Calculated properties

fcc Cu bicrystal with substitutional Mn at its Σ5 (310)[001] symmetric tilt boundary, one Mn atom per 0.20 nm² of boundary, pulled along its normal at 0 K with the lateral lattice held, 40-site bicrystal 3.6 Å across at its narrowest with boundaries 12 Å apart | RPBE (remark: not checked against measurements) | theoretical tensile strength change compared with the solute-free boundary 18.7 %
interstitial B at the Σ5 (210)[001] symmetric tilt grain boundary in CsCl-type NiAl, one B atom per 0.37 nm² of boundary, pulled along its normal at 0 K with the lateral lattice held, 88-site bicrystal 5.7 Å across at its narrowest with boundaries 14 Å apart | r²SCAN (remark: not checked against measurements; too small to tell from the scatter between runs) | theoretical tensile strength change compared with the solute-free boundary 1.0 %
Cd substituting for Ti at the (11-21)[1-100] symmetric tilt grain boundary in hcp Ti, one Cd atom per 0.25 nm² of boundary, pulled along its normal at 0 K with the lateral lattice held, 36-site bicrystal 5.1 Å across at its narrowest with boundaries 13 Å apart | RPBE (remark: not checked against measurements; a lower structure of the boundary may exist; the cell's two boundaries interact; the boundary hardly binds this guest, so it's unlikely to reach this coverage) | theoretical tensile strength change compared with the solute-free boundary -30.4 %